Cd$_{2}$Au$_{4}$Ba in I4/mcm, tetragonal by r2SCAN → cell volume per atom 23.2 Å3/atom
Y2GaSn3 in Amm2 by r2SCAN → computed energy gap 0.00 eV
TiBaTl$_{2}$Se$_{4}$ in I$\bar{4}$2m, tetragonal by r2SCAN → formation energy -1.26 eV per atom
Tl$_{3}$SbO$_{3}$ in R3m, rhombohedral by HSE06 with spin-orbit coupling → HSE06 spin splitting at the conduction band minimum 64 meV, HSE06+SOC band gap 1.73 eV, uniaxial share of the spin texture around the valence band maximum, calculated with HSE06 93 %, VB-edge spin splitting Δ$_{v}$ from HSE06 3 meV, HSE06 conduction-band-edge Rashba constant 0.21 eV Å, Rashba parameter at the valence band maximum (HSE06) 0.06 eV Å
LiGe$_{2}$As$_{3}$ in Cmc2$_{1}$, orthorhombic by r2SCAN → cell volume per atom 23.2 Å3/atom
Al$_{5}$Li$_{6}$H$_{5}$ in R$\bar{3}$m, rhombohedral, wavelength: 633, thickness: 10 by r2SCAN+rVV10 → minimum plasma frequency over polarization directions 0.13 eV, reflectance (633 nm) 79 %, plasmonic FOM (−Re ε/Im ε) at 633 nm 0.61, perceptual lightness L* 93, a* (+ red, − green) -3, b* -3
Ag3PSe4 in Pmn21 by HSE06 → computed energy gap 1.41 eV
thenardite-type cadmium orthosilicate by r2SCAN → formation energy -2.07 eV per atom
AuCuS in Cmme, orthorhombic by HSE06 → computed energy gap 2.58 eV
NbTiO$_{2}$ in R$\bar{3}$m, rhombohedral by r2SCAN, from the Fermi surface → average unscreened plasma frequency 3.12 eV
AlKSiTe$_{4}$ in I222, orthorhombic by r2SCAN+rVV10 → magnetic moment 0.00 Bohr magnetons per atom
Sc$_{4}$TbS$_{5}$ in R$\bar{3}$m, rhombohedral by r2SCAN → r2SCAN logarithmically averaged phonon energy ħω_log 15.4 meV, defect-free London length λ$_{L}$ with the r2SCAN functional 43 nm, ξ$_{clean}$ (r²SCAN) 69 nm, spread of SC gap Δ(k) over the FS, r2SCAN 48 %, twice the first moment of the Eliashberg function α²F(ω) in r2SCAN 304 meV²